First-principles data

When one Kr atom in amorphous GeS2 (at one cell's bottleneck, centred 1.85 Å from the nearest atom of the undisturbed glass, closest contact Kr to S 3.29 Å) is calculated with transition-state theory on r2SCAN+rVV10 (remark: not checked against measurements; a learned potential made the glass; uncertain by an order of magnitude or more; a real film may be far more permeable), the log10 permeability coefficient (mol m⁻¹ s⁻¹ Pa⁻¹) for that cell at 25 °C, dilute gas is -25.4, the log10 permeability coefficient (mol m⁻¹ s⁻¹ Pa⁻¹) for that cell at 200 °C, dilute gas is -21.2 and the log10 permeability coefficient (mol m⁻¹ s⁻¹ Pa⁻¹) for that cell at 400 °C, dilute gas is -19.0.